First-principles data

r²SCAN+rVV10 predicts that tetragonal (P42/nmc) Hf0.5Zr0.5O2 with Ba on 3.12% of the cation sites and compensating vacancies on 1.56% of the O sites (clamped to the polar phase's (111) plane at +2% biaxial strain, in its own lowest orientation, one quasi-random Zr16Hf15BaO63 cell) (remark: the tetragonal cell is distorted, and is tetragonal only on average) has a mean Born effective charge of Ba of 2.79 e, a mean Born effective charge of Hf of 5.24 e, a mean Born effective charge of Zr of 5.33 e and a mean Born effective charge of O of -2.65 e.